r2SCAN+U run on VPO₄ in No. 9 finished: avg. Bader charge (V) = 2.06 e, avg. Bader charge (P) = 3.88 e, avg. Bader charge (O) = -1.49 e
r2SCAN meta-GGA run on calcium nickel phosphide Ca₂Ni₆P₃ in No. 189 (remark: metallic, and in good metals electrons carry most of the heat) finished: Pugh's ratio B/G = 1.86, longitudinal sound velocity vL = 6.29 km s⁻¹, transverse acoustic velocity = 3.52 km s⁻¹, average sound velocity = 3.92 km s⁻¹, characteristic Debye temperature Θ = 484 K, minimum lattice thermal conductivity κ_min = 1.3 W/m-K